First-principles data

Crystal  Symmetry  Functional  Calculated lowest direct band-gap energy E_dir [eV]
I6 K1 Pb2 Rb1  P4/mmm  GGA-PBE  1.177